{"formula": "UN", "sg": "#166", "experiment": "UN (Fm-3m): formation enthalpy = -294.6 kJ/mol (298 K)", "xc": "DFT-r2SCAN", "E_form [eV per atom]": -1.5}
{"formula": "Rb2O", "sg": "#63", "xc": "DFT-r2SCAN", "computed band gap [eV]": 1.9}
{"formula": "NpRh2Si2", "sg": "#139", "xc": "r2SCAN, from the Fermi surface", "mean plasma frequency [eV]": 3.27}
{"formula": "Na2Ni3O6", "sg": "#12", "xc": "r2SCAN+U", "computed band gap [eV]": 0.9}
{"formula": "ThPt6B3", "sg": "#187", "xc": "DFT-r2SCAN", "E_form [eV per atom]": -0.6}
{"formula": "Ti3IrH4", "sg": "R32", "xc": "DFT-r2SCAN", "mass per unit volume [g/cc]": 7.80, "decomposition energy (negative if stable) [meV/atom]": 155, "E_coh [eV per atom]": 4.31, "density of states at the Fermi level [per eV per atom]": 0.38}
{"formula": "rock-salt MnO", "case": "transition: Néel", "experiment": "Néel temperature = 117 K (rock-salt)", "xc": "r2SCAN fit to orders, Monte Carlo", "antiferromagnetic ordering temperature T_N by total-energy mapping [K]": 158}
{"formula": "CsAs4O6F", "sg": "#38", "xc": "rev-vdW-DF2", "volume [A^3/atom]": 19}
{"formula": "TiPtSi", "sg": "#189", "xc": "DFT-r2SCAN", "E_form [eV per atom]": -1.0}
{"formula": "Ca2YN2", "sg": "#194", "xc": "DFT-r2SCAN", "E_form [eV per atom]": -1.3}
{"formula": "CaOsSi", "sg": "#129", "case": "without spin polarization", "xc": "DFT-r2SCAN", "mass per unit volume [g/cc]": 7.07, "E_coh [eV per atom]": 5.50, "density of states at the Fermi level [per eV per atom]": 0.375}
{"formula": "Li4BeN2", "sg": "#71", "xc": "DFT-r2SCAN", "mass per unit volume [g/cc]": 1.34, "E_coh [eV per atom]": 3.46}